First-principles data

| crystal | system | theory | remark | log10 of the rate constant of the forward reaction in s⁻¹ (250 °C) |
|---|---|---|---|---|
| TiC(100) (clean surface) | reaction C4H9S* → C4H9* + S* at a full inhibitor layer of butanethiol (bound by BuSH → C4H9S* + H*; 2.5 per nm²), 1.21 nm² cell | transition-state theory on rev-vdW-DF2//r2SCAN+rVV10 | r2SCAN+rVV10 missed its lab check on layers' densities and losses; with estimated vibrations | 8.8 |
| uncovered cubic TaN(100) in a distorted form | reaction C2H3O2* → C2H3O* + O* at a full inhibitor layer of acetic acid (bound by AcOH → C2H3O2* + ½ H2; 5.2 per nm²), 1.54 nm² cell | transition-state theory on optB88-vdW//r2SCAN+rVV10 | r2SCAN+rVV10 missed its lab check on layers' densities and losses; a structure isn't fully relaxed; the ideal slab's distortion is peculiar to this cell; with estimated vibrations | -5.3 |
| TiN(100) (clean surface) | reaction 2 CH3SO3* → C2H6SO3* + SO3* at a full inhibitor layer of methanesulfonic acid (bound by MeSO3H → CH3SO3* + ½ H2; 5.6 per nm²), 1.78 nm² cell | transition-state theory on rev-vdW-DF2//r2SCAN+rVV10 | r2SCAN+rVV10 missed its lab check on layers' densities and losses; with estimated vibrations | -11.6 |
| amorphous HfO₂ with 6.7 OH/nm² | reaction C2H5S2* → C2H4S + S* + H* at a full inhibitor layer of 1,2-ethanedithiol (bound by ethanedithiol + OH* → C2H5S2* + H2O; 3.3 per nm²), 1.19 nm² cell | transition-state theory on ωB97M-V//r2SCAN+rVV10 | r2SCAN+rVV10 missed its lab check on layers' densities and losses; one patch of a glass that a learned potential made; with estimated vibrations | -10.9 |